With ωB97M-V/SMD//B3LYP-D4, we obtain for aqueous Si(OH)3-N(CH3)2 (before any attack on the bond shown by the dash) a Si–N(leaving group) Wiberg bond index of 0.79, an IAO partial charge of the central Si of 1.89 e, an IAO charge on the leaving N of -0.72 e, an energy of the highest occupied molecular orbital of -8.751 eV and a LUMO energy level (E_LUMO, potentially a diffuse state) of 0.744 eV.
With ωB97M-V/SMD//B3LYP-D4, we obtain for the first intermediate in the aqueous cleavage of the Si-N bond of Si(NH2)3-NHCH3 (a cluster model of SiCN) by HF with H3O⁺ (3 further explicit waters, etchant at 1 mol/L, its parts already together, associative path; at this point: adduct) a Si–N(leaving group) Wiberg bond index of 0.51, an IAO partial charge of the central Si of 1.73 e, an IAO charge on the leaving N of -0.64 e and a Wiberg bond index (WBI) for the new Si-O bond of 0.48.
With ωB97M-V/SMD//B3LYP-D4, we obtain for the fourth transition state in the aqueous cleavage of the Si-N bond of Si(NH2)2F-NHSiH3 (a cluster model of silicon nitride) by HF (4 further explicit waters, etchant at 1 mol/L, associative path; at this point: H transfer) a Si–N(leaving group) Wiberg bond index of 0.51, an IAO partial charge of the central Si of 1.85 e and an IAO charge on the leaving N of -1.03 e.
Calculations on the Si(NH2)2(OH)-NHSiH3 cluster model of silicon nitride at the third transition state of HF-mediated Si–N bond hydrolysis in water (3 further explicit waters, etchant at 1 mol/L, associative path; at this point: 2 H transfers) with ωB97M-V/SMD//B3LYP-D4 yield a Si–N(leaving group) Wiberg bond index of 0.58, an IAO partial charge of the central Si of 1.77 e and an IAO charge on the leaving N of -1.08 e.
Calculations on the fifth intermediate in the aqueous cleavage of the Si-N bond of Si(NHSiH3)(NH2)2-NHSiH3 (a cluster model of silicon nitride) by water (helped by H3PO4) (3 further explicit waters, etchant at 1 mol/L, associative path; at this point: adduct) with ωB97M-V/SMD//B3LYP-D4 yield a Si–N(leaving group) Wiberg bond index of 0.42, an IAO partial charge of the central Si of 1.74 e, an IAO charge on the leaving N of -0.92 e and a Wiberg bond index (WBI) for the new Si-O bond of 0.76.
With ωB97M-V/SMD//B3LYP-D4, we obtain for the intermediate state in Si-N bond cleavage by HF(aq) in SiCN modeled as the cluster Si(OH)3-NHSi(CH3)3 (3 further explicit waters, etchant at 1 mol/L, associative path; at this point: adduct) a Si–N(leaving group) Wiberg bond index of 0.44, an IAO partial charge of the central Si of 1.90 e, an IAO charge on the leaving N of -0.92 e and a Wiberg bond index (WBI) for the new Si-F bond of 0.51.
With ωB97M-V/SMD//B3LYP-D4, we obtain for the second transition state in the aqueous cleavage of the Si-N bond of Si(NHSiH3)(OH)2-NHSiH3 (a cluster model of silicon nitride) by F⁻ (3 further explicit waters, etchant at 1 mol/L, associative path; at this point: H transfer) a Si–N(leaving group) Wiberg bond index of 0.50, an IAO partial charge of the central Si of 1.83 e and an IAO charge on the leaving N of -1.04 e.
Calculations on the third TS of aqueous Si–N bond scission by HF in SiF3-N(SiH3)2 (a molecular model of silicon nitride) (3 further explicit waters, etchant at 1 mol/L, associative path; at this point: Si-O forms) with ωB97M-V/SMD//B3LYP-D4 yield a Si–N(leaving group) Wiberg bond index of 0.48, an IAO partial charge of the central Si of 2.03 e, an IAO charge on the leaving N of -1.11 e and a Si-O Wiberg bond order (forming bond) of 0.06.
With ωB97M-V/SMD//B3LYP-D4, we obtain for the second transition state in the aqueous cleavage of the Si-N bond of Si(OH)3-NHSiF3 (a cluster model of silicon nitride) by F⁻ (3 further explicit waters, etchant at 1 mol/L, associative path; at this point: Si-N breaks) a Si–N(leaving group) Wiberg bond index of 0.21, an IAO partial charge of the central Si of 1.94 e and an IAO charge on the leaving N of -1.24 e.
With ωB97M-V/SMD//B3LYP-D4, we obtain for the third transition state in the aqueous cleavage of the Si-N bond of Si(OH)2F-NHSiH3 (a cluster model of silicon nitride) by acid hydrolysis with H3O⁺ (3 further explicit waters, etchant at 1 mol/L, associative path; at this point: Si-N breaks) a Si–N(leaving group) Wiberg bond index of 0.13, an IAO partial charge of the central Si of 1.98 e and an IAO charge on the leaving N of -1.00 e.
With ωB97M-V/SMD//B3LYP-D4, we obtain for the second transition state in the aqueous cleavage of the Si-N bond of Si(NHSiH3)3-NH2 (a cluster model of silicon nitride) by water (3 further explicit waters, in pure water, associative path; at this point: Si-N breaks) a Si–N(leaving group) Wiberg bond index of 0.19, an IAO partial charge of the central Si of 1.74 e and an IAO charge on the leaving N of -0.81 e.
With ωB97M-V/SMD//B3LYP-D4, we obtain for the intermediate in the aqueous cleavage of the Si-N bond of Si(OH)3-NH2 (a cluster model of silicon nitride) by acetic acid (3 further explicit waters, etchant at 1 mol/L, associative path; at this point: adduct) a Si–N(leaving group) Wiberg bond index of 0.43, an IAO partial charge of the central Si of 1.85 e and an IAO charge on the leaving N of -0.77 e.